Simulation summary

compound  symmetry  case  functional  volume [Å³ per atom]
ordered Hf₀.₈Zr₀.₂Ag  P4/mmm  -  optB88-vdW  19.7
ordered Cs₀.₅Rb₀.₅PbBr₃  P4/mmm  -  DFT (r2SCAN)  41.6
VNbO₄  P2₁/m  -  DFT (PBEsol)  17.6
ordered HfTe₁.₂₅S₀.₇₅  Cm  -  rev-vdW-DF2  28.1
VNi7  Fm-3m  -  DFT (PBEsol)  10.6
InAlBAs₃  Pm  Pm ordered phase, 56% dissimilar pairs  DFT (PBEsol)  21.0
Sn₄PbCdSe₆  C2/m  -  DFT (PBEsol)  26.1
Fe₄RhPd₂Ni  P4/mmm  -  DFT (PBEsol)  12.5